First-principles data

4H-silicon carbide, diffusion of Si-site Sn via Si vacancies, neutral, unpaired electrons: 2 | hybrid DFT (HSE06) (remark: this method missed its lab check) | migration energy within the (0 0 1) plane: 6.29 eV
lithia [Fm-3m], interstitial Li diffusion, ion charge: 1, path: the easiest | HSE06 on a learned potential's paths | diffusion barrier: 0.54 eV
Al2O3, Pt migration by the interstitial mechanism, corundum, charge 0 | hybrid DFT (HSE06) (remark: r2SCAN's barrier changed by +0.32 eV from the smaller supercell to the larger, so it may not be converged in the cell's size; r2SCAN's value in the smaller cell, where this and the later corrections are taken, differs from the larger cell's by 0.31 eV; this method missed its lab check) | ΔE<sub>m</sub> for three-dimensional migration: 1.21 eV
zinc-blende boron nitride, interstitial Si diffusion, neutral | RPA+ on r2SCAN's orbitals (remark: At the highest saddle the closed shell isn't the lowest electronic state; r2SCAN's gap at that k-point is only 0.39 eV in one structure, and the RPA is unsure at small gaps; this method missed its lab check) | ΔE<sub>m</sub> for three-dimensional migration: 5.95 eV
GaN [P63mc], As migration by the vacancy mechanism, wurtzite, on N's site, paired with a vacancy of N, charge +1 | hybrid DFT (HSE06) | ΔE<sub>m</sub> for 3D migration: 4.57 eV | highest transition state energy for dopant hopping: 3.15 eV
strontium iron tungstate [P2<sub>1</sub>/c], Sr vacancy diffusion, ion charge: 2, path: the easiest | r2SCAN+U on a learned potential's paths | diffusion barrier: 2.40 eV
zinc-blende boron arsenide, diffusion of B-site Si via B vacancies, -2 charge state | DFT (r2SCAN) | ΔE<sub>m</sub> for 3D migration: 3.70 eV | highest transition state energy for dopant hopping: 1.78 eV
bixbyite dysprosia, Dy vacancy diffusion, ion charge: 3, path: the easiest | HSE06 on a learned potential's paths | diffusion barrier: 2.56 eV
ordered ferroelectric Hf<sub>0.5</sub>Zr<sub>0.5</sub>O<sub>2</sub>, interstitial Zn diffusion, +2 charge state | hybrid DFT (HSE06) | barrier to migration in the [1 0 0] direction: 1.64 eV
zinc-blende ZnTe, diffusion of Zn-site Sc via Zn vacancies, -1 charge state | DFT (r2SCAN) | ΔE<sub>m</sub> for 3D migration: 1.35 eV | highest transition state energy for dopant hopping: 0.82 eV
fluorite-type calcium fluoride, interstitial Sn diffusion, neutral | hybrid DFT (HSE06) (remark: r2SCAN's barrier changed by -0.34 eV from the smaller supercell to the larger, so it may not be converged in the cell's size) | ΔE<sub>m</sub> for 3D migration: 1.03 eV
polar orthorhombic hafnia, diffusion of O-site S via O vacancies, neutral | DFT (r2SCAN) (remark: At the highest saddle the closed shell isn't the lowest electronic state; this method missed its lab check) | ΔE<sub>m</sub> ([1 0 0] direction): 2.76 eV
β-gallium(III) oxide, diffusion of O-site S via O vacancies, +2 charge state | RPA+ on r2SCAN's orbitals (remark: this method missed its lab check) | ΔE<sub>m</sub> ([0 1 0] direction): 2.09 eV
monoclinic zirconium dioxide, interstitial Co diffusion, +3 charge state, unpaired electrons: 2 | DFT (r2SCAN) (remark: If the spin changes on the way, to 4 unpaired electrons, the barrier in r2SCAN could be as low as 2.93 eV; this method missed its lab check) | migration energy within the (1 0 0) plane: 3.10 eV
zinc-blende gallium(III) phosphide, diffusion of Ga-site La via Ga vacancies, -3 charge state | hybrid DFT (HSE06) (remark: The r2SCAN search in 216 sites also met a path whose top is at only about 2.2 eV) | ΔE<sub>m</sub> for 3D migration: 2.85 eV
ZrSiO4, Ni migration by the interstitial mechanism, zircon-type, charge 0 | RPA+ on r2SCAN's orbitals (remark: this method missed its lab check) | ΔE<sub>m</sub> ([0 0 1] direction): 0.03 eV